crystal	symmetry	case	functional	remark	formation energy [eV]
Al2 Pd5	No. 2	neutral palladium antisite on the aluminum site, 28-atom cell, Al-rich growth conditions	LDA	doubtful: it includes the strain energy of another functional's geometry	2.98
Ca4 In1 Zn3	No. 139	neutral calcium antisite on the indium site, 32-atom simulation cell, with respect to the elemental phases	PBEsol	doubtful	1.68
As6 Ba1 Sr8	No. 148	neutral barium antisite on the strontium site (12-fold site), 30-atom simulation cell, with respect to the elemental phases	PBEsol	-	0.00
Ge1 S2 Se4 Sn2	No. 156	neutral interstitial hydrogen atom, 36-atom simulation cell, with respect to the elemental phases	rVV10	-	-0.37